Computed values

Within PBEsol+SOC, RuCd2 in #123 (cell parameters taken from RuIn2) is found to have a calculated VBM–CBM gap of 0.00 eV.

Within HSE, Rb2AuCuSe2 in C2/m (-1% uniaxial strain along [100]) is found to have a calculated VBM–CBM gap of 2.34 eV.

YP5 in P21/m was studied in r²SCAN, where its calculated VBM–CBM gap equals 0.33 eV.

Within PBEsol+D3(BJ), Ga3AsN2 in #119 is found to have a calculated VBM–CBM gap of 0.00 eV.

Within GGA-PBEsol, Ti3Ni in #123 is found to have a calculated VBM–CBM gap of 0.00 eV.

Within evGW0@r2SCAN, Ba2AuBi in #225 (cell parameters taken from Ba2AuSb) is found to have a calculated VBM–CBM gap of 0.88 eV.

Li2LaBiSeS3 in Pm was studied in rSCAN, where its calculated VBM–CBM gap equals 1.89 eV.

ordered Si0.5Sn0.5 in #186 (+2% equibiaxial strain in (0001), other strain components zero) was studied in LDA (remark: doubtful: the gap is so narrow that the bands may be crossed or inverted), where its calculated VBM–CBM gap equals 0.04 eV.